First-principles data

- fluorinated m-HfO2(-111) with 18.3 F/nm², reaction Hf* + 4 F* + CO(g) → Hf vacancy + HfF4(CO)(g) at a top Hf atom (originally bonded to already come out onto the surface, 6.3 Å from its site, and has 6 F), 1.31 nm² cell of a rebuilt version of the surface: rev-vdW-DF2//r2SCAN+rVV10 (remark: not checked against measurements; the surface has many rebuilt forms, and lower ones may exist; the surface is metastable, as it has a lower form) ΔE_rxn per atom removed (overall reaction) 1.96 eV
- α-quartz SiO2 [P3221], vacancy–F defect pair (VSi–FO), C1-symmetric defect with net charge -3: PBEsol at r2SCAN's lattice (remark: further local modes may be missing) d(F–Si) at the defect 1.576 Å